tetragonal Mg-Gd-Ag compound Mg₂GdAg in I4/mmm, #139, at p = 3 GPa by PBEsol+U -> density of states within about 0.4 eV of the Fermi level 0.449 states/eV per atom, largest spin moment on one atom 7.053 μB
monoclinic Sn₂MnTe₄ (tin manganese telluride) in C2/m, #12, spin spiral, turn angle 120° by LDA -> density of states within about 0.4 eV of the Fermi level 0.505 states/eV per atom, largest spin moment on one atom 3.543 μB, energy relative to the parallel start -16.14 meV per Mn atom
monoclinic FeAg₂ZnO₄ (iron silver zinc oxide) in P2/m, #10, spin spiral, turn angle 120° by PBEsol -> density of states within about 0.4 eV of the Fermi level 0.383 states/eV per atom, largest spin moment on one atom 1.690 μB, energy relative to the parallel start -1.502 meV per Fe atom
cubic CaCo₇O₁₂ (calcium cobalt oxide) in Im3̄, #204 by HLE17 (remark: not the ground state) -> density of states within about 0.4 eV of the Fermi level 0.266 states/eV per atom, spin polarisation near the Fermi level 9.91 %, largest spin moment on one atom 1.849 μB